Within r2SCAN+U+rVV10, Rb3Co2Cl8 [No. 166] is found to have an E_f of -1.5 eV/atom.
Within r2SCAN, Rh3Cu5 [No. 166] is found to have an E_f of 0.1 eV/atom.
Within r2SCAN, Li2ScAlS4 [No. 74] is found to have an E_f of -1.7 eV/atom.
Cu3NiCr8Se16 [No. 160] was studied in r2SCAN, where its E_f equals -0.7 eV/atom.
Sr6Ca2Co5Fe3O24 [P1] was studied in r2SCAN+U, where its E_f equals -2.0 eV/atom.
RbCo2SbCl8 [No. 148] was studied in r2SCAN+U+rVV10, where its E_f equals -1.2 eV/atom.
Ba2NpO5 [No. 15] was studied in r2SCAN, where its E_f equals -3.3 eV/atom.
MnAuZn [I4mm] was studied in r2SCAN, where its E_f equals -0.2 eV/atom.
Ac2N2Te [No. 15] was studied in r2SCAN, where its E_f equals -1.4 eV/atom.
Within r2SCAN, Cu5Au6In [P2/m] is found to have an E_f of -0.1 eV/atom.
Cu2FeCl6 [No. 46] was studied in r2SCAN+U+rVV10, where its E_f equals -0.8 eV/atom.
YRhF6 [R-3] was studied in r2SCAN, where its E_f equals -3.1 eV/atom.
Within r2SCAN, NaPmCr2O8 [No. 119] is found to have an E_f of -2.4 eV/atom.
Within r2SCAN+rVV10, La6RhTe2 [No. 189] is found to have an E_f of -1.0 eV/atom.
Within r2SCAN, Er3Pd20P6 [Fm-3m] is found to have an E_f of -0.8 eV/atom.
Within r2SCAN, HfZr2Si2 [No. 127] is found to have an E_f of -0.9 eV/atom.